First-principles data

formula; system; functional; remark; result
a-HfO2 slab with 6.7 surface OH per nm²; "reaction O-H* + Hf(NMe2)4 → O-Hf(NMe2)3* + HNMe2 (Hf(NMe2)4 = tetrakis(dimethylamido)hafnium) at a full inhibitor layer of imidazole (bound by imidazole + OH* → C3H3N2* + H2O; 3.3 per nm²), cell footprint 1.19 nm², gas pressure set to 10 Pa"; transition-state theory on HSE06-D3(BJ)//r²SCAN+rVV10; "not checked against measurements; one patch of a glass that a learned potential made; with estimated vibrations"; "log10 of the net rate per site in s⁻¹ at 150 °C, for this reaction in the absence of competing ones 4.1; log10 of the net rate per site in s⁻¹ at 250 °C, for this reaction in the absence of competing ones 4.1; log10 of the net rate per site in s⁻¹ at 350 °C, for this reaction in the absence of competing ones 4.0"
TiN(111), with a full layer of O in the places of the next N, and H on one O in three; reaction O-H* + Ru(PhEt)(Et-chd) → O-Ru(Et-chd)(PhEt·H)* (Ru(PhEt)(Et-chd) = (1-ethyl-1,4-cyclohexadiene)(ethylbenzene)ruthenium), 0.93 nm² cell; rev-vdW-DF2//r²SCAN+rVV10; "not checked against measurements; the path runs on past a lower product"; reaction energy to the adsorbed products, relative to the separated reactants -0.04 eV